Calculated properties

RbAuO2 [P21/m]; DFT-HSE06 (remark: doubtful: two programs disagree under PBEsol); lattice constant a 4.794 Å
TiP2O6F2 [P-3m1], isolated sheet, 1L; SevenNet-l3i5+D3(BJ) (machine-learned potential); cleavage energy 0.34 J/m²
La2RhSi3 [P6/mmm], Ge substituting for Si, 1 in 12; r²SCAN+SOC; density of states within about 0.4 eV of the Fermi level 0.430 states/eV per atom
IrSn2 [Fm-3m]; DFT-HSE06; density of states within about 0.4 eV of the Fermi level 0.351 states/eV per atom
W3MoC4 [P-6m2]; rev-vdW-DF2; density of states within about 0.4 eV of the Fermi level 0.177 states/eV per atom
CsH5P2O8 [P-1], V_O^0 defect (site 7 of 8), supercell of 32 atoms; GW (G0W0@PBE); calculated widest gap near the Fermi level 8.670 eV; calculated gap between filled and empty levels 8.670 eV
TiPt2CuAl2 [P2/m], (110) face, 3.8 Å thick film; DFT-r2SCAN; mean distance to the nearest neighbour 2.408 Å; distance between the film's outermost nuclei 2.431 Å; shortest distance between two atoms 2.366 Å
HfSe3 [P2_1/m]; DFT-HSE06; density of states within about 0.4 eV of the Fermi level 0.019 states/eV per atom
VNi [P4/nmm], Co substituting for Ni, 1 in 16; SevenNet-l3i5 (machine-learned potential); substitution energy -0.01 eV
V3C [Cmcm], O_C defect, 1 in every 6 substituted; DFT-r2SCAN; lattice constant a 2.972 Å; lattice constant b 8.576 Å; lattice constant c 6.800 Å; mean distance from the doped site to its 9 nearest neighbours 2.362 Å; change in volume per atom 1.026 %
Ta2Nb2As7P [P1]; HISS; calculated band gap 0.00 eV
YSc2N3 [P-3m1], V_N^0 defect (next to 6 Sc), 24-atom supercell, referenced to the pure elements; DFT-r2SCAN; defect formation energy 4.05 eV
InGaBi2, (110) film, about 13 Å thick (on the ordered crystal's own axes); HSE03; work function 4.05 eV
SnPtO4 [Cmmm], (100) face, 16.3 Å thick film; DFT-HSE06 (remark: doubtful: it includes the strain energy of another functional's geometry); surface energy 1.77 J/m²
Mg3Si2 [P4_32_12], (100) face, 10.4 Å thick film; DFT-PBEsol; surface energy 0.80 J/m²
Sc4RuPd3 [P4/mmm], (110) face, 6.8 Å thick film; DFT-HSE06; density of states within about 0.2 eV of the Fermi level 0.517 states/eV per atom
V3Ru4Zn [R-3m], (11-20) face, 10.5 Å thick film; HISS; work function 4.84 eV
Mg5Sb [Cmmm]; DFT-r2SCAN; energy of formation -0.11 eV per atom
Ba5Bi2O2 [C2/m]; DFT-PBEsol; mean electron mass 0.66 electron masses
Zn2GaPN4 [I-4], (100) face, 8.9 Å thick film; DFT-HSE06; calculated smallest direct gap 1.829 eV
Ca3CrN3 [Cmcm], neutral Ca vacancy (site 1 of 2), 28-atom cell; DFT-r2SCAN (remark: doubtful: differences from other cells or methods may come from unequal k-meshes, smearings or other settings); largest spin moment on one atom 0.708 μB
Cu2B2SSe3 [C2]; r²SCAN+D4; calculated widest gap near the Fermi level 1.635 eV; calculated gap between filled and empty levels 1.635 eV
Mg2CdZnO4 [P4/mmm], V_Zn^0 defect, supercell of 32 atoms; DFT-r2SCAN; mean outward shift of the defect site's first shell of neighbours 0.217 Å; largest shift of a host atom 0.370 Å
NbMo3Co3 [P-6m2]; DFT-HSE06; density of states within about 0.4 eV of the Fermi level 0.601 states/eV per atom; energy of mixing from Mo4Co3 and Nb4Co3 in the P6/mmm structure -31.59 meV/atom
ZrSnS3Se [P1]; r²SCAN+rVV10; lattice constant a 3.686 Å; lattice constant b 6.487 Å; lattice constant c 12.55 Å
gupeiite (Fe3Si), Mo_Fe defect (next to 4 Fe and 4 Si), x_Mo = 4.17%; DFT-PBEsol; lattice constant a 5.558 Å; mean distance from the doped site to its 8 nearest neighbours 2.484 Å; change in volume per atom 1.615 %
CoNi2Sn4 [R-3m], Al substituting for Ni, 25% Al; DFT (LDA); density of states within about 0.4 eV of the Fermi level 0.575 states/eV per atom
AgCu4Al3 [P3m1], (11-20) face, 5.5 Å thick film; HISS (remark: doubtful: the k-mesh, or the interpolation on it, may be too coarse); density of states within about 0.2 eV of the Fermi level 0.279 states/eV per atom
Sr3CaZn2, thin (110)-oriented layer, about 8 Å thick, with cadmium in place of the outermost calcium; DFT-PBEsol; mean distance to the nearest neighbour 3.116 Å; height between the outermost atoms 5.698 Å; distance from a replaced site to the nearest atom of the rest of the film 2.774 Å
YV4Cu3O12 [Im-3]; DFT-PBEsol; density of states within about 0.4 eV of the Fermi level 0.380 states/eV per atom; largest spin moment on one atom 0.000 μB
LiSr3TaO6 [R-3c], Ta_Li^0 defect, 44-atom supercell, referenced to the pure elements; DFT-PBEsol; defect formation energy 3.65 eV
Ge8SSe6Te [P1], V_Se^0 defect (site 2 of 6), supercell of 32 atoms; DFT-PBEsol; mean outward shift of the defect site's first shell of neighbours -0.074 Å; largest shift of a host atom 0.497 Å